Calculated properties

With r2SCAN+rVV10, we obtain for the (01-15) surface of PdPb2Se (space group R-3m) (remark: perhaps lowered by a distortion) a surface energy of 0.51 J m-2.

Calculations on a Nb$_{2}$MnB$_{4}$(017) slab (space group Immm) with r2SCAN yield a surface energy of 2.88 J m-2.

Calculations on an Y$_{2}$Rh$_{2}$IrAuHg$_{2}$(100) slab (space group Pmmm) with r2SCAN+rVV10 yield a surface energy of 1.67 J m-2.

With r2SCAN+rVV10, we obtain for a K$_{4}$CdO$_{3}$(011) slab (space group Imm2) (remark: may be polar) a surface energy of 0.36 J m-2.

With r2SCAN, we obtain for the (0001) facet of K<sub>5</sub>RbSi<sub>6</sub>B<sub>18</sub> (space group P3m1) (remark: may be polar) a surface energy of 0.70 J m-2.

Calculations on a magnesium orthogermanate(310) slab (space group Fd-3m) with r2SCAN yield a surface energy of 2.00 J m-2.

Calculations on a Tc$_{2}$OBr$_{2}$Cl$_{4}$(001) slab (space group C2/m) with r2SCAN+rVV10 (remark: perhaps lowered by a distortion) yield a surface energy of 0.14 J m-2.

Calculations on a Mo$_{4}$Fe$_{4}$GeSi$_{3}$(100) slab (space group Pmn2$_{1}$) with r2SCAN yield a surface energy of 2.56 J m-2.

With r2SCAN, we obtain for a Cs$_{2}$ZnSiS$_{4}$(010) slab (space group C2) a surface energy of 0.11 J m-2.

Calculations on the (114) surface of Fe4CoSiB2 (space group I4/mcm) with r2SCAN yield a surface energy of 2.34 J m-2.

Calculations on the (111) surface of Na2HgTe2 (space group I-42d) with r2SCAN+rVV10 (remark: perhaps lowered by a distortion) yield a surface energy of 0.34 J m-2.

Calculations on a BeMoN$_{2}$(10-11) slab (space group P6$_{3}$mc) with r2SCAN (remark: may be polar) yield a surface energy of 2.64 J m-2.